Calculated properties

Task: estimate the r2SCAN result for an O atom (bonded to 2 In and 1 Ga; 3.06 Å from the defect) at interstitial H (charge +1; as a hydroxyl; nearest metals Zn at 2.2 Å, Zn at 2.5 Å, In at 2.6 Å, In at 2.7 Å and Ga at 2.9 Å) in non-crystalline In–Ga–Zn oxide with [In]:[Ga]:[Zn] = 5:1:6 (remark: not checked against measurements; a learned potential made the glass; without the cell's charged background, about 0.2 eV higher per unit of positive charge; with the core hole its sign may differ).
Answer: initial-state O 1s core-level binding energy shift relative to the O average in the defect-free film 0.20 eV and initial-state chemical shift of the O 1s XPS binding energy from the same atom's defect-free value 0.06 eV

Q: What does optB88-vdW//r2SCAN+rVV10 give for the reaction Mo(cht)(CO)3 → Mo(cht)(CO)2* + CO (Mo(cht)(CO)3 = tricarbonyl(cycloheptatriene)molybdenum) at a full inhibitor layer of bis(dimethylamino)dimethylsilane (bound by SiMe2(NMe2)2 + H* → SiC4H12N* + C2H7N; 2.1 per nm²), less one molecule per cell, on amorphous SiO2 surface with an OH density of 4.1 nm⁻² (1.45 nm² cell) (remark: not checked against measurements; one patch of a glass that a learned potential made; the reference layer relaxed to a lower form; the slab has a lower form)?
A: The reaction energy with the products still adsorbed, referenced to the separated reactants is 0.61 eV.

Q: What does r2SCAN give for an In atom (bonded to 6 O; 3.81 Å from the defect) at an O vacancy (charge 0; the missing O was bonded to 1 In and 3 Zn; nearest metals In at 1.3 Å, Zn at 1.7 Å, Zn at 2.4 Å, Zn at 2.6 Å and Zn at 3.5 Å) in amorphous oxide of In and Zn in the atomic ratio 1:2 (remark: not checked against measurements; a learned potential made the glass; with the core hole its sign may differ)?
A: The initial-state In 1s core-level binding energy shift relative to the In average in the defect-free film is 0.13 eV and the initial-state chemical shift of the In 1s XPS binding energy from the same atom's defect-free value is 0.13 eV.

Q: What does r2SCAN + T-matrix give for In substituting for B (In_B) in cubic BAs (neutral) (remark: not checked against measurements)?
A: The frequency of resonant phonon scattering is 2.8 THz.

Q: What does r2SCAN give for C on O's site next to Zn on In's site in bixbyite In2O3 in Ia-3 (charge +3, C1 symmetry)?
A: The average distance between the defect C atom and 2 neighboring O atoms is 1.284 Å and the net μ_spin is 0 μ_B.

Task: estimate the ωB97M-V//r2SCAN+rVV10 result for the reaction O-H* + HfCpCl3 → O-HfCl3* + CpH (HfCpCl3 = trichloro(cyclopentadienyl)hafnium) at a full inhibitor layer of bis(dimethylamino)dimethylsilane (bound by SiMe2(NMe2)2 + H* → SiC4H12N* + C2H7N; 1.7 per nm²) on amorphous HfO2 surface with an OH density of 6.7 nm⁻² (1.19 nm² cell) (remark: not checked against measurements; one patch of a glass that a learned potential made).
Answer: ΔETS (vs. separated reactants) 0.67 eV, activation energy from the adsorbed state 1.32 eV, ΔETS, inhibited minus uninhibited surface, each at its best site 1.80 eV, reaction energy with the products still adsorbed, referenced to the separated reactants -1.04 eV and overall reaction energy, separated reactants to separated products -0.24 eV

Task: estimate the HSE06 ΔSCF on r2SCAN geometries result for the Sb–H complex (Sb_Si–H_i) in Si (charge 0, atom: Si with 1 H at 1.56 Å, 3 Si at 2.33 Å and 1 Sb at 2.88 Å, 1.6 Å from the defect) (remark: such values missed their lab check; one k-point can split like atoms by about 0.3 eV; the frozen core may make Si's shifts 10 to 20% too large; it gave Si-H's shift the wrong sign).
Answer: Si 2p BE shift vs. pristine crystal -0.13 eV

Task: estimate the RPBE//rev-vdW-DF2 result for the reaction AlH3Cl* → AlH2Cl* + H* on Al-terminated Al3Ti(110) (remark: this method puts whole depositions too far uphill).
Answer: energy of reaction with all species adsorbed separately -0.12 eV

Task: estimate the HSE06 result for a regular Al-O bond near the interface of Al2O3 on Al0.25Ga0.75N(0001) (1.6 Å into the amorphous Al2O3 from interface 1, the Ga face, (0001), of Al0.25Ga0.75N against Al2O3, total charge 0, reaction: among the atoms of Al-O + H2O, a step that breaks Ga-O, O-Al, O-Al, Al-O and O-H and forms Ga-O, Al-O, O-H, O-Al, Al-O, Al-O and Al-O) (remark: one path at one site in one model; not checked against measurements).
Answer: initial-state energy, EIS, with the lone neutral site and H2O in the gas phase as the energy zero 1.55 eV and EFS relative to neutral site + H2O(g) 0.94 eV

Q: What does optB88-vdW//rev-vdW-DF2 give for the surface reaction SiH3N(CH3)2_ads → N(CH3)2_ads + SiH3_ads on C54 TiSi2(111), Si termination (remark: the same calculation in rev-vdW-DF2 missed its lab check; only an estimate, as no saddle converged)?
A: The Ea from the adsorbed reactant is 0.32 eV and the transition-state energy referenced to the vapor-phase reactant is -0.64 eV.

Task: estimate the r2SCAN+rVV10 result for a freestanding Hf0.5Zr0.5O2 membrane with (111) faces and 8 cation layers, derived from the polar oIII polymorph (Pca2_1) (polar axis c, Hf and Zr in alternate planes, with 4 H2O taken up on each face per 45 Å² cell) (remark: not checked against measurements; some molecules are loosely bound and turn easily; sensitive to the arrangement of H).
Answer: vacuum level of the positively polarized surface relative to the negatively polarized surface -4.34 eV and ionisation potential shift relative to the clean slab (measured from the bulk valence band maximum, averaged over the two faces) -0.60 eV

Task: estimate the PBE0-D3(BJ)//ωB97X-D3(BJ) result for gaseous MoClBr3 (name: tribromochloromolybdenum) (remark: not checked against measurements).
Answer: vertical ionisation energy (VIE) 8.59 eV, first adiabatic ionization energy 8.49 eV, EA_v 2.10 eV, adiabatic electron affinity (AEA) 2.78 eV and anion VDE 3.40 eV

Task: estimate the binary-encounter-Bethe (BEB) theory on Hartree-Fock orbitals with an ωB97M-V threshold result for gaseous PbBr3 (name: lead tribromide) (remark: not checked against measurements; too low, as an outer core shell is left out).
Answer: total ionisation cross section σ_ion for 10 eV electrons 0.0563 Å², total ionisation cross section σ_ion for 12 eV electrons 0.494 Å², total ionisation cross section σ_ion for 15 eV electrons 3.28 Å², total ionisation cross section σ_ion for 20 eV electrons 7.42 Å², total ionisation cross section σ_ion for 30 eV electrons 12.2 Å² and total ionisation cross section σ_ion for 50 eV electrons 15.2 Å²

Task: estimate the RPBE + Boltzmann transport result for AuCu3-type YSn3 in Pm-3m (remark: the same calculation in r2SCAN missed its lab check; the phonons aren't converged; the mean free path is too short for Boltzmann transport to be reliable).
Answer: resistivity due to electron-phonon scattering at 295 K 26.0 μΩ·cm, resistivity due to electron-phonon scattering at 373 K 33.0 μΩ·cm and resistivity due to electron-phonon scattering at 673 K 59.4 μΩ·cm

Task: estimate the r2SCAN-D4//ωB97X-D3(BJ) result for the gas-phase dissociation In(OH2) → In + H2O (remark: not checked against measurements).
Answer: bond dissociation energy at 0 K 0.16 eV

Q: What does LDA give for Y-doped polar orthorhombic ZrO2 (Pca2₁) with Y on 12.5% of cation sites and charge-compensating vacancies on 3.12% of O sites (stress-free, one quasi-random Zr28Y4O62 cell) (remark: a more distorted form of the stress-free polar phase is lower)?
A: The lattice parameter a is 5.220 Å, the unit-cell dimension along the b axis is 5.056 Å and the lattice parameter c is 5.101 Å.